{"formula": "gas-phase reaction W(OtBu)6 → W(OH)(OtBu)5 + Me2C=CH2", "xc": "ωB97M-V", "magnitude of the imaginary frequency at the transition state [cm^-1]": 511, "length of the C-H bond being cleaved at the first-order saddle point [angstrom]": 1.178, "length of the O-C bond being cleaved at the first-order saddle point [angstrom]": 2.695, "TS O-H bond distance (bond being made) [angstrom]": 1.643}
{"formula": "reaction step from MoCl4* and SiH3* to MoCl3* and SiH3Cl* on the Mo(111) facet", "xc": "RPBE//rev-vdW-DF2", "remark": "this method puts whole depositions too far uphill", "reaction energy relative to isolated adsorbed species, without coadsorbate interactions [eV]": -0.36}
{"formula": "amorphous HfO2 with no terminating surface groups", "case": "inhibitor layer of aniline (bound by aniline → C6H6N* + H*), 1.19 nm² cell", "xc": "HSE06-D3(BJ)//r²SCAN+rVV10", "remark": "r2SCAN+rVV10 missed its lab check on layers' densities and losses; one patch of a glass that a learned potential made", "full-layer coverage, until sites run out or further molecules gain over 0.5 eV less than the first [molecules per nm²]": 1.7}
{"formula": "Si(OEt)4 adsorbed on dried amorphous SiO2, with strained, exposed Si and 1.4 free OH per nm²", "case": "coverage 0.69 per nm², reacted: split into SiC6H15O3 (on O) and C2H5O (on Si), 1 Si-O bond opened", "xc": "r²SCAN+rVV10", "remark": "this method missed its lab check; one small patch, and a learned potential made the glass; the surface is metastable, as it has a lower form; other products may be lower", "reactive adsorption energy from the gas (negative if exothermic) [eV]": -2.38}
{"formula": "amorphous In-Ga-Zn-O (In:Ga:Zn = 3:1:2)", "case": "In atom (bonded to 6 O; 3.38 Å from the defect) at interstitial H (charge -1; as a hydroxyl; nearest metals Zn at 2.3 Å, Zn at 2.5 Å, In at 2.8 Å, In at 2.8 Å and Zn at 2.9 Å)", "xc": "DFT (r2SCAN)", "remark": "not checked against measurements; a learned potential made the glass; it may ionize in a larger cell; metals trap two of the electrons, and in HSE06 such forms are almost never as stable as charge +1; without the cell's charged background, about 0.2 eV higher per unit of positive charge; with the core hole its sign may differ", "In 1s binding energy shift without final-state effects, relative to the In average in the defect-free film [eV]": 0.03, "initial-state indium 1s core-electron binding energy minus that of the same atom without the defect [eV]": 0.28}
{"formula": "gas-phase dissociation Mn(MeCp)(CO)3⁻ → Mn(CO)3 + MeCp⁻", "xc": "ωB97M-V//ωB97X-D3(BJ)", "remark": "not checked against measurements; the double hybrid and the other functionals disagree; a structure keeps a stray imaginary mode; the ion is at best metastable; a dipole-bound anion wouldn't show in this basis", "ΔE_diss(0 K) [eV]": 2.88}
{"formula": "oxygen vacancy (V_O) close to the interface between amorphous Al2O3 and amorphous InGaZnO4", "case": "3.8 Å into the amorphous InGaZnO4 from interface 1, at a site bonded to 3 Ga", "xc": "hybrid DFT (HSE06)", "remark": "one site in one model", "total spin magnetic moment (q = 0) [μB]": 0.00, "d_min(Ga–Ga) across the vacancy, q = 0 [angstrom]": 2.59}
{"formula": "an isolated pair of neutral Ca and Ta atoms", "case": "lowest electronic state found, relative to the separate atoms", "xc": "scalar-relativistic r²SCAN", "remark": "not checked against measurements", "energy relative to the separated atoms at R = 0.7 Å [eV]": 611.2, "energy relative to the separated atoms at R = 0.8 Å [eV]": 365.1, "energy relative to the separated atoms at R = 0.9 Å [eV]": 223.0}
{"formula": "interstitial O in amorphous In-Ga-Zn oxide (In:Ga:Zn = 1:1:2)", "case": "at a site where it rests at charge 0 as a peroxide ion, with O bonded to Ga at 1.90 Å, In at 2.47 Å, and O bonded to Ga at 1.89 Å, Zn at 2.03 Å, Fermi level at the conduction band minimum, against ½O2", "xc": "HISS", "remark": "a learned potential made the glass; not checked against measurements, and a related check on crystals missed; a single hole may be bound too weakly; one site in one model; a lower form of another sort isn't counted", "energy of formation for charge state -1 [eV]": 0.80}
{"formula": "cubic indium(III) phosphide", "sg": "F-43m", "case": "vacant In site next to a H interstitial, charge -2, atom: In with 4 P at 2.52 to 2.60 Å, 4.1 Å from the defect", "xc": "DFT (r2SCAN)", "ground-state Bader charge of In [e]": 0.79, "change in In Bader charge relative to the perfect crystal [e]": -0.03}
{"formula": "PtSi growth on Si-terminated PtSi(011) (unit cell with b < a < c) by thermal ALD with sequential pulses of Pt(acac)2 and SiH3CH3", "case": "doses: 10 Pa for 2 s then 100 Pa for 10 s, with 5 s purges, acac: acetylacetonate", "xc": "a mean-field microkinetic model on RPBE//rev-vdW-DF2 (worse than guessing on published processes)", "remark": "this model missed its lab check; the model has no sink for the precursor's carbon, so any that stays limits growth; saturation is unsure, as dense layers rebuild the surface; no growth of PtSi; that may be false, as this functional puts deposition too far uphill", "net growth per cycle (GPC) of Pt at 100 °C [atoms/nm²]": 0.00, "net growth per cycle (GPC) of Si at 100 °C [atoms/nm²]": 0.00, "net growth per cycle (GPC) of Pt at 200 °C [atoms/nm²]": 0.00, "net growth per cycle (GPC) of Si at 200 °C [atoms/nm²]": 0.00, "net growth per cycle (GPC) of Pt at 400 °C [atoms/nm²]": 0.00, "net growth per cycle (GPC) of Si at 400 °C [atoms/nm²]": 0.00}
{"formula": "SiH2Cl2/α-MoO3(010) (clean surface)", "case": "coverage 0.77 per nm², reacted: split into SiHCl2 (on O) and H (on O), 1 Si-H bond opened", "xc": "RPBE-D3//r²SCAN+rVV10", "remark": "not checked against measurements; electrons probably enter the slab's conduction band, so it's sensitive to the cell and method; other products may be lower", "reactive adsorption energy from the gas (negative if exothermic) [eV]": -1.54}
{"formula": "a-InZnO (In:Zn = 1:5)", "case": "Zn atom (bonded to 4 O at 1.93 to 2.13 Å), defect-free, quenched sample 1", "xc": "DFT (r2SCAN)", "remark": "such values missed their lab check; a learned potential made the glass", "C_Q (e²qQ/h) of ⁶⁷Zn [MHz]": -20.7, "quadrupolar asymmetry": 0.59}
{"formula": "free pair of neutral titanium and iron atoms", "case": "lowest electronic state found, spin-unrestricted", "xc": "scalar-relativistic r²SCAN", "total spin squared ⟨S²⟩ at an interatomic distance of 0.5 Å": 2.02, "total spin squared ⟨S²⟩ at an interatomic distance of 0.6 Å": 0.00, "total spin squared ⟨S²⟩ at an interatomic distance of 0.7 Å": 0.00, "total spin squared ⟨S²⟩ at an interatomic distance of 0.8 Å": 0.00, "total spin squared ⟨S²⟩ at an interatomic distance of 0.9 Å": 0.00, "total spin squared ⟨S²⟩ at an interatomic distance of 1 Å": 0.00}
{"formula": "the reaction SiH2F2* → SiHF2* + H* on Ir(111)", "xc": "harmonic transition-state theory on r²SCAN+rVV10//rev-vdW-DF2", "remark": "the same calculation in rev-vdW-DF2 missed its lab check on barriers; it probably has a faster way to split; no saddle, as the path falls straight to the products; a reactant or product has no intact minimum", "lg(k_rev/s⁻¹) at 300 °C, site-normalised, unit coverages": 8.1}
{"formula": "a shorted capacitor of polar (Pca21) ZrO2 (001) between Nb(110) electrodes", "case": "8 cation planes thick, bcc Nb strained to fit the film, abrupt single-domain model, polarization counted from cubic fluorite", "xc": "PBEsol with a finer k-mesh on r²SCAN+rVV10 geometries", "remark": "the same calculation in r2SCAN+rVV10 missed its lab check; includes any change in the interface's bonding", "electron barrier change ΔΦn upon polarization switching (away from the electrode minus toward it) [eV]": 0.25}
{"formula": "the asymmetric 80° grain boundary (5 1 2)/(1 -1 -10) in Os2Al3-type Ru2Al3", "xc": "DFT (r2SCAN)", "remark": "not checked against measurements", "excess energy of the grain boundary per unit area [J/m2]": 1.77}
{"formula": "amorphous silicon oxycarbide with 9% C and no H (modelled as Si42C10O64)", "case": "reaction Si-O + H2 → Si-H + H-O of one molecule with one Si-O bond, at one 1.7 Å bond picked for a low transition state, with the attacked Si bonded to 3 O and 1 C, and the leaving O to 2 Si at an angle of 125° to the bond", "xc": "PBE0-D3(BJ) on r²SCAN+rVV10 geometries", "remark": "not checked against measurements; the glass is a bond-switching model", "energy of the unreacted molecule adjacent to the bond vs. the isolated molecule and guest-free glass [eV]": -0.14}
{"formula": "reaction Al(dmap)(CH3)* → Al(CH3)* + dmap* on Al/Ni-terminated NiAl(110)", "case": "dmap: 1-dimethylamino-2-propoxide", "xc": "r²SCAN+rVV10//rev-vdW-DF2", "remark": "this method puts whole depositions too far uphill", "reaction energy relative to isolated adsorbed species, without coadsorbate interactions [eV]": 0.78}
{"formula": "C adsorbed on Si-terminated TaSi2(10-12)", "case": "1.0 C atoms/nm², most stable site", "xc": "BEEF-vdW on rescaled rev-vdW-DF2 geometries", "remark": "the same calculation in rev-vdW-DF2 missed its lab check on pure metals", "energy of adsorption per C atom from CH4 gas, releasing 2 H2 to the gas phase (negative for an exothermic reaction) [eV]": 1.96}
{"formula": "the reaction CH3C(CH)OH* → CH2C(CH)OH* + H* on Ru(10-15)", "xc": "harmonic transition-state theory on RPBE//rev-vdW-DF2", "log₁₀ of the forward rate constant kf (s⁻¹) at 200 °C": 5.1, "log₁₀ of the forward rate constant kf (s⁻¹) at 300 °C": 6.4, "log₁₀ of the forward rate constant kf (s⁻¹) at 400 °C": 7.4, "lg(k_rev/s⁻¹) at 300 °C, site-normalised, unit coverages": 5.9}
{"formula": "α-SnO", "sg": "P4/nmm", "case": "interstitial Ru", "xc": "DD-RSH-CAM", "remark": "an unsure finite-size correction; a lower state may be missing; less sure for a partly filled d or f shell; a charge may not be stable; the host's gap may be too wide; this method missed its lab check", "transition level ε(+1/+2) measured from the VBM [eV]": 0.28, "transition level ε(+1/+2) measured down from the CBM [eV]": 0.22, "transition level ε(0/+1) measured from the VBM [eV]": 0.47, "transition level ε(0/+1) measured down from the CBM [eV]": 0.03}
{"formula": "O interstitial in amorphous In-Zn-O (In:Zn = 1:2)", "case": "charge 0, as a peroxide ion, with O bonded to Zn at 1.94 Å, In at 2.29 Å, In at 2.55 Å, and O bonded to Zn at 1.99 Å, In at 2.18 Å", "xc": "DFT (r2SCAN)", "remark": "a learned potential made the glass", "d_O–O [angstrom]": 1.485, "maximum harmonic wavenumber ν̃_max of the defect atoms, host held fixed [cm^-1]": 858, "mean atoms-in-molecules (AIM) charge of that oxygen [e]": -0.70}
{"formula": "elemental silicon-I", "case": "substitutional Te, charge +1, spin 1/2, about Td symmetry, nucleus: Si with 4 Si at 2.35 to 2.36 Å, 5.76 Å from the atom with the most spin, mean of 12 alike", "xc": "DD-PBE0 on HSE06 geometries", "remark": "probably depends on the cell's size; sensitive to the k-mesh; the isotropic part lacks core polarization", "²⁹Si isotropic hf coupling (Axx + Ayy + Azz)/3 [MHz]": -16.2, "²⁹Si anisotropic HFCC A_aniso (A∥ = A_iso + 2A_aniso) [MHz]": -0.27}
{"formula": "(Zn, Ti)-codoped w-GaN with Zn on 16.7% and Ti on 16.7% of cation sites", "case": "stress-free, one quasi-random Ga32Zn8Ti8N48 cell", "xc": "r²SCAN+rVV10", "remark": "not checked against measurements", "thickness-extensional coupling factor squared, k_t² [%]": 2.5}
{"formula": "HfF4 bulk", "sg": "C2/c", "case": "etch reaction HfF4(s) + CH4(g) → HfF3(CH3)(g) + HF(g)", "xc": "r²SCAN+rVV10", "overall reaction energy, normalized per atom removed [eV]": 5.00}
{"formula": "gaseous Rh(hfac)", "case": "name: (hexafluoroacetylacetonato)rhodium", "xc": "binary-encounter-Bethe (BEB) theory on Hartree-Fock orbitals with an ωB97M-V threshold", "remark": "not checked against measurements; Hartree-Fock's electronic state may differ from DFT's; a ground state's spin is unsure", "⟨σ_ion v⟩ for Maxwellian electrons at kT_e = 2 eV [m³/s]": 2.8e-16, "⟨σ_ion v⟩ for Maxwellian electrons at kT_e = 3 eV [m³/s]": 2.3e-15, "⟨σ_ion v⟩ for Maxwellian electrons at kT_e = 5 eV [m³/s]": 1.6e-14, "⟨σ_ion v⟩ for Maxwellian electrons at kT_e = 10 eV [m³/s]": 1e-13}
{"formula": "gas-phase dissociative electron attachment e⁻ + MoCl4(OEt) → MoCl4 + OEt⁻", "xc": "ωB97M-V//ωB97X-D3(BJ)", "remark": "not checked against measurements", "thermochemical threshold at 0 K [eV]": 0.62}
{"formula": "bare AlN(11-20)", "case": "neutral P atom on N's site, 1.07 nm² cell", "xc": "r²SCAN+rVV10", "remark": "its k-points omit Γ, so the gap may be too wide", "highest occupied level of the slab (with P in the top atomic layer, relative to vacuum) [eV]": -6.13, "lowest unoccupied level of the slab (with P in the top atomic layer, relative to vacuum) [eV]": -2.27, "highest occupied level of the slab (with P in the second atomic layer, relative to vacuum) [eV]": -5.50, "lowest unoccupied level of the slab (with P in the second atomic layer, relative to vacuum) [eV]": -2.14}
{"formula": "amorphous Al2O3 on bixbyite In2O3(001)", "case": "O atom (bonded to 4 Al at 1.75 to 2.05 Å; 4.6 Å into the amorphous Al2O3 from the interface) in a stack", "xc": "hybrid DFT (HSE06)", "remark": "one small model of the interface", "IAO atomic charge of oxygen in the electronic ground state [e]": -0.86}
{"formula": "gaseous Ag(C2H4)", "case": "name: (ethylene)silver", "xc": "CCSD(T)//ωB97X-D3(BJ)", "remark": "not checked against measurements", "vertical ionisation energy (VIE) [eV]": 6.47, "adiabatic ionization energy (AIE) [eV]": 6.07, "EA (vertical) [eV]": 0.78, "EA_ad (anion is a loosely bound fragment complex) [eV]": 1.32, "VDE of the anion (dissociated into weakly bound fragments) [eV]": 1.37}
{"formula": "4H-SiC", "sg": "P63mc", "case": "F on C's site next to a vacancy of Si, on the hexagonal site of C and the quasi-cubic site of Si, net spin 0 μB at charge -1 and 1 μB at charge -2, in a metastable form at charge -2", "xc": "DD-r²SCAN", "configuration coordinate displacement ΔQ for the -1/-2 transition [amu^½ Å]": 1.74, "largest atomic displacement between the -1 and -2 charge states [angstrom]": 0.34}